We ran DFT (r2SCAN) on tetragonal VMo2Al [P42/mmc] and found that its formation energy is -0.25 eV/atom.
We ran DFT (r2SCAN) on orthorhombic Ba8AgAu2N [Cmmm] and found that its permittivity at 633 nm (ε1) is -4.2 and its permittivity at 633 nm (ε2) is 6.2.
We ran DFT (r2SCAN) on hexagonal Zr10In3Sb3 [P-62m] and found that its mean interband ε2 from 800 to 2500 nm is 30.
We ran r2SCAN+rVV10 on orthorhombic K7PaP4 [Pmn21] and found that its formation energy is -0.62 eV/atom.
When orthorhombic InBi5 [Cmmm] is calculated with r2SCAN+rVV10, the width of hyperbolic range is 0.00 eV and the mean interband ε2 from 800 to 2500 nm is 79.
When Mn4InSnC2 [P-6m2] is calculated with DFT (r2SCAN), the largest spin moment within a sphere is 2.64 μB and the best other order less best altermagnet is -11 meV per magnetic atom.
We ran DFT (r2SCAN) on monoclinic Y3CoAl [C2/m] and found that its density is 4.72 g/cm³.
When Mn2Fe3Al3 [Immm] is calculated with DFT (r2SCAN), the magnetic moment is 0.00 μB/atom.
When NbRuPtCu [Pmmm] is calculated with DFT (r2SCAN), the quadrupole coupling size (Ru) is 80.7 MHz, the highest NQR line (Ru) is 22.2 MHz, the field gradient Vzz (Cu) is -2.11 ×10²¹ V/m², the field gradient's asymmetry (Cu) is 0.69, the quadrupole coupling size (Cu) is 11.2 MHz and the highest NQR line (Cu) is 6.03 MHz.
We ran r2SCAN+rVV10 on monoclinic C14H8N4S2 [P21/c] and found that its mean Bader basin volume (C) is 9.3 Å³, its mean Bader basin volume (H) is 5.9 Å³, its mean Bader basin volume (N) is 16.9 Å³ and its mean Bader basin volume (S) is 24.1 Å³.
When monoclinic Sr6TiRu2O12 [C2/m] is calculated with DFT (r2SCAN), the electrons per atom (filled shells, Ti 3d) is 2.0, the band centre from the valence band top (filled shells, Ti 3d) is -4.71 eV, the electrons per atom (filled shells, Ru 4d) is 5.9, the band centre from the valence band top (filled shells, Ru 4d) is -3.99 eV, the electrons per atom (filled shells, O 2p) is 5.1 and the band centre from the valence band top (filled shells, O 2p) is -3.69 eV.
We ran DFT (r2SCAN) on YNi3B [Imma] and found that its unscreened plasma energy of free electrons is 2.51 eV, its least unscreened plasma energy over polarisations is 2.03 eV, its lowest plasmon is 9.63 eV, its plasmonic quality −ε1/ε2 at 633 nm is 0.41, its sunlight absorbed by an opaque piece is 39 % and its daylight through a 10 nm film is 27 %.
We ran r2SCAN+rVV10 on hexagonal TlAs4O6I [P6/mmm] and found that its mean Bader charge (Tl) is 0.86 e, its mean Bader charge (As) is 1.73 e, its mean Bader charge (O) is -1.20 e and its mean Bader charge (I) is -0.60 e.
When CaLaCuZn [F-43m] is calculated with DFT (r2SCAN), the elastic constant (C11) is 78.8 GPa, the elastic constant (C12) is 32.7 GPa and the elastic constant (C44) is 25.9 GPa.
We ran r2SCAN+rVV10 on monoclinic RbK2TlBr4 [P2/m] and found that its distance to the next valence band is 0.69 eV.
When rhombohedral PbGeF6 [R-3] is calculated with r2SCAN shifted to the HSE06 gap + spin-orbit coupling, the refractive index at long wavelengths is 1.58, the electronic permittivity is 2.50, the refractive index at 589 nm is 1.60, the birefringence at long wavelengths is 0.000, the birefringence at 589 nm is 0.001 and the Abbe number is 46.